Q: What does TASK give for near-interface oxygen vacancy in a-Al2O3/a-In3GaZn2O8 (1.2 Å from interface 1 in a-Al2O3, coordinated by 3 Al) (remark: one site in one model; one charge is only metastable; the same calculation in HSE06 missed its lab check)?
A: The (+1/0) charge transition level above the a-In3GaZn2O8 VBM is 2.23 eV.

Q: What does TASK give for an O vacancy with added S near the interface of amorphous HfO2 on amorphous In3GaZn2O8 (0.1 Å into the amorphous HfO2 from interface 1) (remark: one site in one model; one charge is only metastable; the glass itself may hold the carrier; the same calculation in HSE06 missed its lab check)?
A: The (+1/0) charge transition level above the a-In3GaZn2O8 VBM is -0.08 eV.